{"formula": "BaCoO2", "sg": "P3121", "xc": "r2SCAN+U", "computed minimum direct band gap [eV]": 1.91}
{"formula": "Rb4HfS4", "sg": "P-421c", "xc": "DFT-PBE", "mass per unit volume [g/cm^3]": 3.34, "energy relative to competing phases [meV per atom]": -29, "cohesive energy Ec [eV atom⁻¹]": 3.79}
{"formula": "Bi2NiFeO6", "sg": "P4mm, no. 99", "xc": "r2SCAN+U", "maximum local magnetic moment [μB]": 3.36, "μ_0M_s [T]": 0.00, "unsigned degree of spin polarisation at EF [%]": 0.0, "energy by which FM order is favored over the best competing order [meV per magnetic atom]": -36}
{"formula": "LiScSiO4", "sg": "Cmcm", "xc": "DFT-PBE", "formation energy from the elements [eV atom⁻¹]": -2.93}